Computed values

With r²SCAN+rVV10, we obtain for the etch step (*Si)GeH2(OH) + H2O(g) → *SiH + GeH2(OH)2(g) (H2O breaking the last Ge-Si back bond) on (111) surface of silicon with every outermost atom terminated by a single hydrogen atom (1.15 nm² surface cell) (remark: this method missed its lab check on barriers; the reference surface relaxed to a lower form) a barrier height ΔE‡ above the adsorbed pre-reaction complex of 1.77 eV, a ΔE‡ measured from the separated reactants of 1.41 eV and a reverse barrier height measured from the adsorbed product state of 1.43 eV.
Calculations on the reaction Si2H6(g) → Si2H5* + H* (dissociative adsorption) at the two atoms of one dimer (bare Ge and bare Ge) on otherwise H-saturated Ge(001)(2×1) (2.56 nm² surface cell) with r²SCAN+rVV10 (remark: this method missed its lab check on barriers) yield a ΔE‡ (from the adsorbed state) of 0.47 eV, an apparent barrier referenced to separated reactants of -0.01 eV, a reverse barrier height E<sub>b</sub>,rev of 1.78 eV and an overall reaction barrier, maximum energy rise from any state to a subsequent state of 0.47 eV.